Calculated properties

## HgPb3S4 in P-43m
HSE06 results
remark: doubtful: the cell and its end members may not have kept one structure
E_mix (ref. HgS and PbS, both F-43m): 30.61 meV atom⁻¹

## HgPbS2 in P-4m2
PET-OMAD-S (machine-learned potential) results
remark: doubtful: the cell and its end members may not have kept one structure
E_mix (ref. HgS and PbS, both F-43m): 23.52 meV atom⁻¹